Simulation summary

NiCuSrP2 (100) [I-4m2, #119], film thickness 6.0 Å
functional: PBEsol+DMFT
long-time d-shell moment in the paramagnet (maximum over sites): 0.110 μ_B
largest instantaneous d-shell moment m_inst: 0.976 μ_B
quasiparticle mass enhancement factor m*/m_b: 1.167

Mn2AlSi, (100) film, about 8 Å thick (on the ordered crystal's own axes), with In for the outermost Al
functional: PBEsol+DMFT
long-time d-shell moment in the paramagnet (maximum over sites): 2.719 μ_B
largest instantaneous d-shell moment m_inst: 3.049 μ_B

FeCa2N2 [C2/m, #12]
functional: PBEsol+DMFT
remark: not the ground state
long-time d-shell moment in the paramagnet (maximum over sites): 2.750 μ_B
largest instantaneous d-shell moment m_inst: 2.983 μ_B

Cr2In4SeS7 [Cm]
functional: PBEsol+DMFT
long-time d-shell moment in the paramagnet (maximum over sites): 3.503 μ_B
largest instantaneous d-shell moment m_inst: 3.692 μ_B

MnCdBr4 [R-3m, #166], neutral H at an interstitial site, 24 atoms/cell
functional: PBEsol+DMFT
long-time d-shell moment in the paramagnet (maximum over sites): 4.879 μ_B
largest instantaneous d-shell moment m_inst: 4.890 μ_B

MoW2Ta [Fm-3m, #225]
functional: PBEsol+DMFT
long-time d-shell moment in the paramagnet (maximum over sites): 0.056 μ_B
largest instantaneous d-shell moment m_inst: 1.731 μ_B
quasiparticle mass enhancement factor m*/m_b: 1.019

Ni3PtCoFeV2 [Imm2, #44]
functional: PBEsol+DMFT
long-time d-shell moment in the paramagnet (maximum over sites): 2.368 μ_B
largest instantaneous d-shell moment m_inst: 2.651 μ_B

Fe13Ge3 [Pm-3m, #221], Be substituting for Fe (site 1 of 4), sublattice concentration 1/26
functional: PBEsol+DMFT
long-time d-shell moment in the paramagnet (maximum over sites): 2.331 μ_B
largest instantaneous d-shell moment m_inst: 2.611 μ_B

MgFeF4 [C2/c], Cl substituting for F (next to 1 Fe and 2 Mg), 1 in 16
functional: PBEsol+DMFT
long-time d-shell moment in the paramagnet (maximum over sites): 3.932 μ_B
largest instantaneous d-shell moment m_inst: 3.941 μ_B

PdFe15B8 [Imm2, #44]
functional: PBEsol+DMFT
long-time d-shell moment in the paramagnet (maximum over sites): 1.408 μ_B
largest instantaneous d-shell moment m_inst: 2.160 μ_B

Ti2Cr2C3N [R-3m]
functional: PBEsol+DMFT
long-time d-shell moment in the paramagnet (maximum over sites): 0.423 μ_B
largest instantaneous d-shell moment m_inst: 1.963 μ_B
quasiparticle mass enhancement factor m*/m_b: 1.468

chalcopyrite AlCuS2, vanadium substituting for Cu, sublattice concentration 1/10
functional: PBEsol+DMFT
long-time d-shell moment in the paramagnet (maximum over sites): 3.695 μ_B
largest instantaneous d-shell moment m_inst: 3.768 μ_B